First-principles data

Compound  Case  Theory  Remark  Result
the reaction H2* + F* → HF* + H* on Al-terminated D023-ZrAl3(110)  -  harmonic transition-state theory on RPBE//rev-vdW-DF2  no saddle was found on the path  log10 of the forward rate constant in s⁻¹ (200 °C, per site at unit coverages) -5.5; log10 of the forward rate constant in s⁻¹ (300 °C, per site at unit coverages) -2.6; log10 of the forward rate constant in s⁻¹ (400 °C, per site at unit coverages) -0.5; log10 of the backward rate constant in s⁻¹ (300 °C, per site at unit coverages) 11.7
atomic H adsorbed on Ru/Si-terminated CsCl-type RuSi(110) precovered with 3.1 Cl per nm²  slab cell with a surface area of 0.97 nm²  rev-vdW-DF2  this method missed its lab check on clean surfaces  formation energy (against H2(g)) -0.26 eV; change in adsorption energy from the clean surface (positive if weaker) -0.04 eV
interstitial Cl in amorphous In-Zn oxide (In:Zn = 5:1)  mean over sites  DD-PBE0 + transition-state theory with r2SCAN prefactors  a learned potential made the glass; not checked against measurements; a lower hop is often missed; one hop doesn't show how mobile it is  log10 of the lowest-barrier hop's rate per second (charge -1, Cl moves to another place, at 100 °C) -4.5; log10 of the lowest-barrier hop's rate per second (charge -1, Cl moves to another place, at 250 °C) 0.4; log10 of the lowest-barrier hop's rate per second (charge -1, Cl moves to another place, at 400 °C) 3.2
silanol-terminated SiO2 (α-cristobalite, (101) face) with 4.9 single ≡Si–OH sites per nm²  N atom (in CuH3N2; bonded to 2 H and N; donating an H bond to O) of the adsorbed product of the step O-Cu(hfac)* + N2H4 → O-Cu(NHNH2)* + Hhfac (earlier: Cu(hfac)2 binds at O-H and loses hfac as Hhfac), adsorbed at an areal density of 0.61/nm²  PBEsol ΔSCF on r2SCAN+rVV10 geometries  its lab check passed, but had no case like this; the product may have lower forms  core-level N 1s binding energy (from the vacuum level of the adsorbate-free surface, calibrated to one measured line) 406.26 eV
(0001)-oriented 4H-SiC with bilayer surface steps and an adlayer of H  band of the bend of CH bonded to three Si (mixed with the antisymmetric Si-C stretch of CH bonded to three Si; 4 modes per cell) at the reacting site before the step H* + H* → H2(g) (at two neighbouring atoms of a step's edge (C-H and C-H); with very narrow terraces), 2.6 nm² per periodic cell  r2SCAN+rVV10  not checked against measurements  infrared intensity (per cell, field normal to the surface) 26 km/mol
the gas-phase oxidative addition Ru(Me-amd)2(CO) + N2H4 → Ru(Me-amd)2(NH2)2(CO)  Me-amd: N,N'-dimethylacetamidinate  transition-state theory with Eckart tunneling on r2SCAN-D4//ωB97X-D3(BJ)  the same calculation in ωB97M-V missed its lab check on rates; spin-contaminated; may be far slower at low pressure  log10 of the rate constant in cm³ molecule⁻¹ s⁻¹ (100 °C, high-pressure limit) -29.0; log10 of the rate constant in cm³ molecule⁻¹ s⁻¹ (200 °C, high-pressure limit) -26.1; log10 of the rate constant in cm³ molecule⁻¹ s⁻¹ (300 °C, high-pressure limit) -24.0; log10 of the rate constant in cm³ molecule⁻¹ s⁻¹ (400 °C, high-pressure limit) -22.5
amorphous InZnO_x (In/Zn = 2/1)  O atom (bonded to 4 In at 2.06 to 2.34 Å), pristine structure from quench run 7  HSE06 on r2SCAN geometries  such values missed their lab check; a learned potential made the glass; the sign means little, as η is near 1  quadrupole coupling C_Q of ¹⁷O -2.35 MHz
Si-I  nearest-neighbor N_Si–Se_Si pair, N↑ − N↓ equivalent to 0 μB at q = +1 and 1 μB at q = 0  HISS  depends on the cell's size; such values missed their lab check  vertical photoionization energy (electron release from charge 0) 0.09 eV; vertical emission energy if radiative (hole capture at charge 0) 1.34 eV; vertical photoionization energy (hole release from charge +1) 1.37 eV
perovskite-phase BaTiO3 with Na occupying 4 of the Ba sites and Nb occupying 4 of the Ti sites in 8 formula units  single special quasi-random cell, stress-free bulk, Cc, pseudocubic a ≤ b ≤ c, single domain, 0 K, fixed strain  DFT-PBEsol  the same calculation in r2SCAN+rVV10 missed its lab check; seems to include a switch that may be irreversible; the cell is polar, so this may be a frozen ferroelectric's response  permittivity between fields of ±1 MV/cm (along a) 231; polarization induced by 1 MV/cm (along a, in the stiffer sense) 7.42 μC/cm²; energy density stored at 1 MV/cm (along a, in the stiffer sense) 3.35 J/cm³; polarization induced by 1 MV/cm (along a, in the softer sense) 33.39 μC/cm²; energy density stored at 1 MV/cm (along a, in the softer sense) 10.07 J/cm³
amorphous InGaO_x (In/Ga = 1/5)  In atom (with a share of the trapped electrons; neighbours O at 2.14, 2.16, 2.29 and 2.41 Å; nearest metal Ga at 2.66 Å; 1.81 Å from the defect) at an O vacancy (charge 0; the missing O was bonded to 1 In and 2 Ga; nearest metals In at 1.8 Å, Ga at 1.8 Å, Ga at 3.0 Å, Ga at 3.1 Å and Ga at 3.5 Å)  DFT-r2SCAN  such values missed their lab check, which had only other elements; a learned potential made the glass  quadrupole coupling C_Q of ¹¹⁵In -306 MHz; field-gradient asymmetry η 0.34
amorphous In-Ga-Zn oxide (In:Ga:Zn = 5:1:3)  Ga atom (neighbours O at 1.89, 1.91, 1.98 and 2.11 Å; H at 1.61 Å; nearest metal In at 2.99 Å; 1.61 Å from the defect) at an O vacancy with one H 3.8 Å away (charge -1; as H on metal; the missing O was bonded to 1 Ga and 2 Zn; the metals nearest to the vacant site are In at 1.6 Å, In at 1.8 Å, Zn at 1.9 Å, Zn at 3.5 Å and In at 3.6 Å)  LAK ΔSCF on r2SCAN geometries  not checked against measurements; a learned potential made the glass; it may ionize in a larger cell; metals trap two of the electrons, and in HSE06 such forms are almost never as stable as charge +1; without the cell's charged background, about 0.2 eV higher per unit of positive charge  core-level Ga 2p binding-energy shift (relative to its element's mean in the defect-free film) 0.35 eV
gas-phase abstraction channel Cu(iPr-amd) + NH2 → Cu(CH3CH(CH3)NC(CH2)NCH(CH3)CH3) + NH3  iPr-amd: N,N'-diisopropylacetamidinate  transition-state theory with Eckart tunneling on ωB97M-V//ωB97X-D3(BJ)  not checked against measurements; overstated, as the saddle lies below the reactants; the pair may be trapped as a complex  log10 of the rate constant in cm³ molecule⁻¹ s⁻¹ (100 °C, high-pressure limit) -14.9; log10 of the rate constant in cm³ molecule⁻¹ s⁻¹ (200 °C, high-pressure limit) -14.9; log10 of the rate constant in cm³ molecule⁻¹ s⁻¹ (300 °C, high-pressure limit) -14.8; log10 of the rate constant in cm³ molecule⁻¹ s⁻¹ (400 °C, high-pressure limit) -14.7